Computed values

## amorphous 2:1:1 indium-gallium-zinc oxide, O atom (bonded to 2 In, 1 Ga and 1 Zn; 3.21 Å from the defect) at an O vacancy holding one H (charge -1; as H on metal; the missing O was bonded to 1 In and 2 Ga; nearest metals Ga at 1.8 Å, In at 2.1 Å, Ga at 2.7 Å, In at 3.2 Å and Zn at 3.3 Å)
DFT (r2SCAN) results
remark: not checked against measurements; a learned potential made the glass; it may ionize in a larger cell; metals trap two of the electrons, and in HSE06 such forms are almost never as stable as charge +1; includes a lasting rearrangement of the glass; without the cell's charged background, about 0.2 eV higher per unit of positive charge; with the core hole its sign may differ
initial-state O 1s core-level binding energy shift relative to the O average in the defect-free film: 0.07 eV
initial-state contribution to the O 1s binding energy shift, referenced to the same atom with no defect present: 0.18 eV